C4 Mo2 Nb1 Ti1 (space group #2), neutral point defect V_Nb, 32-atom cell, from the pure elements
functional: DFT-HSE06
remark: doubtful: it includes the strain energy of another functional's geometry
defect formation energy: 4.94 eV

C3 Ge2 Si4 Sn1 (space group #156), neutral point defect Si_C (next to 3 Si and 1 Sn), 30-atom cell, from the pure elements
functional: PET-OMAD-S (machine-learned potential)
defect formation energy: -0.94 eV

Au2 Rh1 Y1 (space group #119), neutral point defect Xe_i, 32-atom cell, from the pure elements
functional: DFT-r2SCAN
remark: doubtful: a label or description may not fit the structure that was computed
defect formation energy: 7.81 eV

Bi4 Hf3 Ti1 (space group #59), neutral point defect V_Hf (next to 5 Bi, 3 Hf and 1 Ti), 32-atom cell, from the pure elements
functional: r2SCAN+D3(BJ)
defect formation energy: 2.33 eV